First-principles data

| crystal | case | theory | remark | result |
|---|---|---|---|---|
| clean (010) surface of β-Ga2O3 | surface Ga atom (bonded to 4 O; 0.1 Å below the adsorbate-free surface's top heavy atom; one of 2 alike) beside reacted B2H6 (split into B2H5 (on O) and H (on Ga)), surface coverage 0.73 nm⁻² | HSE06 ΔSCF on r2SCAN+rVV10 geometries | its lab check passed, but had no case like this; the surface is metastable, as it has a lower form; other products may be lower | EB(Ga 2p3/2) − EB(substrate Ga 2p3/2) 0.12 eV |
| reaction Ir(EtCp)(cod)* → Ir(cyclo[CH2CH2CHCHCH2CHCHCH])(EtCp)* + H* on Ir(100) | cod: 1,5-cyclooctadiene | RPBE//rev-vdW-DF2 | the reactant is unbound in this method, so this means little | reaction barrier measured from the adsorbed reactant 0.75 eV |
| amorphous oxide of In and Zn in the atomic ratio 2:1 | O atom (bonded to 3 In; 2.83 Å from the defect) at an O vacancy holding two H (charge +2; as one H on metal and a hydroxyl; the missing O was bonded to 3 In and 1 Zn; nearest metals In at 2.1 Å, In at 2.1 Å, In at 2.6 Å, Zn at 2.9 Å and In at 3.2 Å) | DFT (r2SCAN) | not checked against measurements; a learned potential made the glass; without the cell's charged background, about 0.2 eV higher per unit of positive charge; with the core hole its sign may differ | initial-state O 1s core-level binding energy shift relative to the O average in the defect-free film 0.01 eV; initial-state contribution to the O 1s binding energy shift, referenced to the same atom with no defect present 0.12 eV |
| clean (111) surface of copper | surface Cu atom (bonded to 9 Cu, and to F of the adsorbate; level with the adsorbate-free surface's top heavy atom; one of 5 alike) beside intact adsorbed SnF4, surface coverage 1.14 nm⁻² | r2SCAN on r2SCAN+rVV10 geometries | partly dissociated, with a bond stretched by over 18% | ground-state QTAIM charge of Cu 0.17 e; Q_Bader of Cu (final state, incl. core-hole charge) 0.66 e; spread of initial-state Cu 2p3/2 binding-energy shifts over like sites (maximum minus minimum) 0.19 eV |